First-principles data

| Formula | Symmetry | System | Method | Remark | Energy relative to the C2 order with 67% unlike pairs [meV/atom] |
|---|---|---|---|---|---|
| ZnHgAs₂P₂ | C2 | C2 order with 83% unlike pairs | HSE06 hybrid DFT | doubtful: it includes the strain energy of another functional's geometry | 17.23 |